Computed values

gas-phase dissociation Pt(OH)(Me-amd)⁻ (rearranged) → Pt(Me-amd) + OH⁻, Me-amd: N,N'-dimethylacetamidinato by ωB97M-V//ωB97X-D3(BJ) (remark: not checked against measurements) → fragmentation energy at 0 K 4.13 eV
gas-phase dissociation Co(EtCp)(OH)⁻ → Co(OH) + EtCp⁻ by ωB97M-V//ωB97X-D3(BJ) (remark: not checked against measurements; spin-contaminated) → fragmentation energy at 0 K 2.71 eV
gas-phase dissociation Cu(nacnac)(OH2)⁺ → Cu(OH2)⁺ + nacnac, nacnac: N,N'-dimethyl-2,4-pentanediiminato by ωB97M-V//ωB97X-D3(BJ) (remark: not checked against measurements; a structure keeps a stray imaginary mode) → fragmentation energy at 0 K 3.71 eV
gas-phase dissociation ScH(tBu)2⁻ (rearranged) → Sc(tBu)2⁻ + H by ωB97M-V//ωB97X-D3(BJ) (remark: not checked against measurements) → fragmentation energy at 0 K 2.98 eV